DFT results

crystal	system	functional	remark	result
SiH2Cl2* scission to SiHCl2* + H* on Si-terminated PtSi (011) (axis convention b < a < c) precovered by 5.1 F nm⁻²	in-plane cell area 1.58 nm²	RPBE//rev-vdW-DF2	-	reverse activation energy relative to the separately adsorbed products 0.36 eV
SiH3Cl* dissociation into SiH3* and Cl* on the Si-terminated (112) surface of tetragonal MoSi2 with 6.5 preadsorbed Br atoms per nm²	in-plane cell area 1.24 nm²	rev-vdW-DF2	this method missed its lab check on clean surfaces' barriers; the surface itself rearranges; the layer rearranges into a higher form than its reference, and a lower one may exist; the layer has a lower arrangement that the search missed; the barrier may be too high, as the path starts above the reactants' lowest state	reverse activation energy relative to the separately adsorbed products 1.87 eV
the reaction HCOOH* → HCOO* + H* on Ru(10-15) precovered with 8.9 CO per nm²	1.35 nm² cell	RPBE//rev-vdW-DF2	the search may have missed a lower arrangement of the layer	reverse activation energy relative to the separately adsorbed products 1.05 eV; ΔETS relative to the clean surface (gas-phase reference for both) 1.24 eV
SiH2I2* → SiH2I* + I* on Ni/Si-terminated NiSi(111) with 8.6 preadsorbed CO per nm²	in-plane cell area 1.16 nm²	rev-vdW-DF2	this method missed its lab check on clean surfaces' barriers; the surface itself rearranges; the layer rearranges into a higher form than its reference, and a lower one may exist	reverse activation energy relative to the separately adsorbed products 2.41 eV
the reaction O3* → O2* + O* on Rh(111) precovered with 9.9 O per nm²	1.01 nm² cell	optB88-vdW//rev-vdW-DF2	the same calculation in rev-vdW-DF2 missed its lab check on clean surfaces' barriers; the layer rearranges into a higher form than its reference, and a lower one may exist; the saddle has no imaginary mode on a rigid slab; the search may have missed a lower arrangement of the layer	reverse activation energy relative to the separately adsorbed products 1.66 eV
Si3H8* → SiH3SiH2SiH2* + H* over Si-terminated Mo3Si(110) in the presence of 3.0 CO per nm²	in-plane cell area 1.35 nm²	r2SCAN+rVV10//rev-vdW-DF2	the same calculation in rev-vdW-DF2 missed its lab check on clean surfaces' barriers	reverse activation energy relative to the separately adsorbed products 0.33 eV; apparent activation barrier, referenced to the gas-phase reactant -2.02 eV; ΔETS relative to the clean surface (gas-phase reference for both) 0.05 eV
reaction Ta(Cp)* → Ta* + (Cp)* on Si-terminated TaSi2(10-12) precovered with 15.7 Si per nm²	in-plane cell area 1.53 nm²	r2SCAN+rVV10//rev-vdW-DF2	the same calculation in rev-vdW-DF2 missed its lab check on clean surfaces' barriers; the surface itself rearranges; the layer rearranges into a lower form than its reference; an adsorbed state may be short-lived; the layer has a lower arrangement that the search missed; the layer is metastable; DFT didn't follow the whole path	reverse activation energy relative to the separately adsorbed products 2.47 eV
H transfer to the surface (SiH3CH3* → SiH2CH3* + H*) on the Si-terminated NbSi2(10-12) slab with a preadsorbed I layer of 5.2 atoms nm⁻²	in-plane cell area 1.53 nm²	RPBE//rev-vdW-DF2	the layer rearranges into a higher form than its reference, and a lower one may exist; the surface itself rearranges	reverse activation energy relative to the separately adsorbed products 0.52 eV
dissociation of adsorbed SiH2I2 into SiHI2* and H* on Si-terminated WSi2(112) (tetragonal phase) bearing 4.8 CH3 per nm²	in-plane cell area 1.24 nm²	RPBE//rev-vdW-DF2	the surface itself rearranges; the layer rearranges into a higher form than its reference, and a lower one may exist	reverse activation energy relative to the separately adsorbed products 0.88 eV; apparent activation barrier, referenced to the gas-phase reactant 2.27 eV
decomposition of SiCl2* to SiCl* + Cl* over Co/Si-terminated CoSi(100) in the presence of preadsorbed atomic oxygen (10.2 atoms/nm²)	in-plane cell area 1.17 nm²	optB88-vdW//rev-vdW-DF2	the same calculation in rev-vdW-DF2 missed its lab check on clean surfaces' barriers; the surface itself rearranges; the layer rearranges into a lower form than its reference; an adsorbed state may be short-lived; the saddle has no imaginary mode on a rigid slab; counts from the reactant's rearranged layer; may include a further rebuilding of the surface; the top lies below the separated reactants or products	reverse activation energy relative to the separately adsorbed products 0.13 eV